Computed values

Crystal & Space group & Functional & Remark & Result \\
\hline
monoclinic ordered Nb0.5Ta0.5Al3 & C2/m, no. 12 & r²SCAN & doubtful & electron-phonon coupling constant λ 0.104; electrons' mean free path at 300 K 39.27 nm \\
monoclinic TlCdFCl2 & P2_1/m, no. 11 & r2SCAN+rVV10 & without LO-TO splitting & highest zone-center phonon frequency 352 cm⁻¹ \\
tetragonal InBSb2 & P-4m2, no. 115 & HSE06 & - & bulk modulus 66 GPa \\
monoclinic CsGaBr3 & C2/m, no. 12 & PET-OMat-S (machine-learned potential) & without LO-TO splitting & highest zone-center phonon frequency 295 cm⁻¹ \\